We ran PBE0-D3(BJ) on the gas-phase reaction TeH(nPr) → Te + C3H8 (remark: not checked against measurements; spin-orbit coupling is treated only roughly) and found that its reaction enthalpy at 298 K is 76.6 kJ/mol and its ΔrS(298 K, 1 bar) is 109 J/(mol K).
We ran r2SCAN-D4/SMD//B3LYP-D4 on aqueous-phase acidic Si–Cl hydrolysis with H3O⁺ in a SiH(SiH3)2–Cl cluster representing silicon after halogen etching (direct reaction in 1 M etchant without forming an adduct, 3 extra explicit solvent waters) (remark: this method missed its lab check; probably too high, as the hydronium must stay beside the bond) and found that its maximum Gibbs energy rise from the reactants or any minimum to a later transition state at 25 °C is 105.4 kJ/mol and its per-bond log10 TST rate (rate in s⁻¹) for 1 M etchant at T = 25 °C is -5.7.
We ran RPBE on rescaled r2SCAN geometries on a freestanding 0.73-nm-thick (11-20)-oriented thin film of WC (tungsten carbide) [P-6m2, #187] (5 monolayers) (remark: not checked against measurements) and found that its energy ΔE above the bulk crystalline phase (T = 0 K) is 0.634 eV per atom and its (E − E_bulk)/A at 0 K (A the nominal surface area) is 3.50 J/m^2.
When the P_{C}-Cl_{C} complex in 4H-silicon carbide [P63mc, #186] (4H polytype, charge -1, C1 symmetry, local vibrational mode: the highest of 2, in a phonon gap) is calculated with HSE06 at r2SCAN's lattice (remark: its lab check passed, but had no case like this), the harmonic vibrational wavenumber is 665 1/cm.
When gaseous GeCl4(NMe3)⁻ (doublet, in loosely held pieces, anion of: tetrachloro(trimethylamine)germanium) is calculated with ωB97X-D3(BJ), the shortest d(Ge–Cl) is 2.224 Å and the Ge–N distance is 2.763 Å.
We ran r2SCAN with HSE06 band edges on the Ge_{Ta} defect in ferroelectric lithium tantalate [R3c, #161] (remark: a further charge may be stable; this method missed its lab check) and found that its highest stable charge state is 3 e.
We ran transition-state theory on ωB97M(2)//PBE0-D3(BJ) on the gas-phase reaction MoOF3 + NH3 → MoOF2(NH2) + HF (remark: not checked against measurements; the saddle lies below the separated products; the barrier from the reactants' complex may be much higher) and found that its log10 of the rate per molecule in s⁻¹ at a co-reactant partial pressure of 100 Pa and 200 °C is 0.1, its log10 of the rate per molecule in s⁻¹ at a co-reactant partial pressure of 100 Pa and 300 °C is 0.5 and its log10 of the rate per molecule in s⁻¹ at a co-reactant partial pressure of 100 Pa and 400 °C is 0.9.
When gas-phase ligand exchange between SiHCl3 and AlH3 to form SiH2Cl2 and AlH2Cl is calculated with transition-state theory with Eckart tunneling on CCSD(T)//ωB97X-D3(BJ) (remark: not checked against measurements; overstated, as the saddle lies below the reactants), the log₁₀ of the rate coefficient in cm³ molecule⁻¹ s⁻¹ at 100 °C in the high-pressure limit is -15.1, the log₁₀ of the rate coefficient in cm³ molecule⁻¹ s⁻¹ at 200 °C in the high-pressure limit is -14.7, the log₁₀ of the rate coefficient in cm³ molecule⁻¹ s⁻¹ at 300 °C in the high-pressure limit is -14.5 and the log₁₀ of the rate coefficient in cm³ molecule⁻¹ s⁻¹ at 400 °C in the high-pressure limit is -14.3.
When an O atom (bonded to 4 In; 2.97 Å from the defect) at an O vacancy holding one H (charge +1; as H on metal; the missing O was bonded to 2 In and 1 Zn; nearest metals Zn at 1.9 Å, In at 1.9 Å, In at 2.1 Å, Zn at 3.4 Å and Zn at 3.5 Å) in amorphous In-Zn oxide (In:Zn = 1:1) is calculated with DFT (r2SCAN) (remark: such values missed their lab check; a learned potential made the glass), the C_Q (e²qQ/h) of ¹⁷O is 0.69 MHz and the EFG asymmetry parameter η is 0.69.
We ran PBE0-D3(BJ)//ωB97X-D3(BJ) on the gas-phase dissociative ionization e⁻ + AlCl2(dmae) → AlCl(dmae)⁺ + Cl + 2 e⁻ (dmae: 2-dimethylaminoethoxo) (remark: not checked against measurements) and found that its thermochemical onset at 0 K is 10.94 eV.
When interstitial-type O defect near the boundary of non-crystalline Al2O3 on non-crystalline InGaZnO4 (host a-InGaZnO4, depth from interface 1: 1.5 Å, bonded neighbors: 1 O at q = +2, 1 Al and 1 Ga at q = -2) is calculated with hybrid DFT (HSE06) (remark: one site in one model; its depth differs with its charge), the integrated spin density in charge state -1 is 1 μB, the O–Al bond length, the shortest bond of the O atom, in charge state -1 is 1.74 Å, the IAO-based partial atomic charge on O at total charge -1 is -0.79 e and the maximum on-site spin moment from Hirshfeld partitioning, on O, charge state -1 is 0.50 μB.
When the aqueous conversion of [Zn(SO4)(OH)(H2O)4]⁻ (octahedral, singlet, ligand bound by 1 sulfuryl O) to [Zn(SO4)(OH)(H2O)3]⁻ (trigonal bipyramidal, singlet, ligand bound by 1 sulfuryl O) (balanced by liquid water; ligand, in any protonation state: sulfate) is calculated with LC-ωPBE-D3(BJ)/SMD//B3LYP-D4 with no outer waters (remark: not checked against measurements), the standard Gibbs free energy change at 25 °C is -16.2 kJ/mol.
We ran r2SCAN+rVV10 on wurtzite Al0.67Sc0.33N with Y on 16.7% of the cation sites ((0001) film at 0% biaxial strain, one quasi-random Al24Sc16Y8N48 cell) and found that its mass density is 3.787 g/cc, its effective polar phonon frequency perpendicular to the c axis is 555 1/cm and its effective polar phonon frequency along the c axis is 417 1/cm.
When the reaction Si-N + HF → Si-F + H-N of one molecule with one Si-N bond in amorphous Si2N2O (at the bond with the lowest transition state found) is calculated with PBE0-D3(BJ) on r2SCAN+rVV10 geometries (remark: barely checked against measurements; a learned potential made the glass; probably about 0.2 eV too low, to judge by coupled cluster on molecules; the molecule may have easier ways to react; the attacked bond doesn't fully break), the energy barrier relative to the most stable pre-reaction complex at the bond is 0.39 eV.
We ran DFT (r2SCAN) on an O atom (neighbours Zn at 1.92 Å (which has 5 O), Zn at 2.04 Å (4 O), In at 2.17 Å (5 O), In at 2.18 Å (6 O); 2.52 Å from the defect) at interstitial H (charge -1; as H on metal; nearest metals In at 1.9 Å, In at 2.1 Å, Ga at 2.2 Å, Zn at 3.0 Å and Zn at 3.1 Å) in non-crystalline In–Ga–Zn oxide with [In]:[Ga]:[Zn] = 5:1:3 (remark: not checked against measurements; a learned potential made the glass; usually not the lowest form at this charge; without the cell's charged background, about 0.2 eV higher per unit of positive charge; with the core hole its sign may differ) and found that its initial-state contribution to the O 1s binding energy shift from the average over O atoms in the defect-free film is -0.15 eV and its initial-state O 1s core-level binding energy shift relative to the same atom in the defect-free structure is -0.54 eV.
We ran PBE0-D3(BJ) on gaseous Y(iBu)Cl2 and found that its magnitude of the dipole moment is 4.17 D, its highest occupied molecular orbital eigenvalue, ε_HOMO is -6.75 eV, its calculated HOMO–LUMO gap is 4.84 eV, its zero-point vibrational energy (ZPVE) is 318.8 kJ/mol, its standard entropy S° at 298 K is 441 J/(mol K) and its wavenumber of the strongest IR-active mode in the harmonic approximation is 358 1/cm.